Simulation summary

Calculations on the (001) face of scheelite-type ZrSiO4 (5.2 Å thick film) with HSE06@PBE yield a calculated lowest direct bandgap of 6.306 eV.
With r2SCAN+rVV10, we obtain for La_Fe in rhombohedral BiFeO3 [R3c] (site fraction 1/6) (remark: doubtful: it includes the strain energy of another functional's geometry) a substitution energy of -3.02 eV.